Calculated properties

crystal & symmetry & case & theory & remark & surface energy γ [J/m2] \\
\hline
hexagonal NiFe (11$\bar{2}$0) & P$\bar{6}$m2 & d$_{slab}$ = 4.9 Å & DFT (r2SCAN) & doubtful: it includes the strain energy of another functional's geometry & 2.23 \\
TiSi2-type TiGe$_{2}$ (001) & - & d$_{slab}$ = 11.0 Å & MACE-MPA-0 (machine-learned potential) & - & 1.42 \\
orthorhombic CoNi$_{2}$Si$_{6}$ (100) & Immm & d$_{slab}$ = 5.7 Å & PET-OMat-S (machine-learned potential) & - & 1.45 \\
trigonal InAlNSb (11$\bar{2}$0) & P3m1 & d$_{slab}$ = 7.8 Å & optB88-vdW & - & 0.31 \\
orthorhombic TaW (010) & Cmmm & d$_{slab}$ = 9.3 Å & DFT-PBE & - & 2.71 \\
tetragonal Ni$_{3}$Fe (100) & I4/mmm & d$_{slab}$ = 7.0 Å & EAM (force field) & - & 1.82 \\
RuPb2 & P42/mnm & (100) surface, 16.8 Å film & r2SCAN+SOC & doubtful: it includes the strain energy of another functional's geometry & 1.05 \\
w-BN & P63mc & (11-20) surface, 8.9 Å film & PET-OMat-S (machine-learned potential) & - & 2.27 \\